1. borosilicate glass with four B to 15 Si (modelled as Si30B8O72), reaction B-O + H2 → B-H + H-O of one molecule with one B-O bond, at one 1.38 Å bond picked for a low product, with the attacked B bonded to 3 O, and the leaving O to 2 B at an angle of 130° to the bond, in the product: r2SCAN+rVV10 (remark: the glass is a bond-switching model) distance from the attacked B to the leaving O 2.69 Å, distance from the attacked B to the molecule's attacking H 1.20 Å, distance from the molecule's attacking H to the transferred H 3.21 Å, distance from the leaving O to the transferred H 0.97 Å
2. BPSG (Si$_{28}$B$_{6}$P$_{4}$O$_{75}$ model, Si:B:P = 14:3:2), reaction B-O + H2S → B-SH + H-O of one molecule with one B-O bond, reacting bond B–O, d = 1.37 Å, one site picked for a low TS, attacked B: 3 O neighbours, leaving O: 1 B, 1 Si neighbours at 118° to the bond, initial state with the molecule next to it: r2SCAN+rVV10 (remark: the glass is a bond-switching model) distance from the attacked B to the leaving O 1.38 Å, distance from the attacked B to the molecule's S 3.25 Å, distance from the molecule's S to the transferred H 1.34 Å, distance from the leaving O to the transferred H 2.95 Å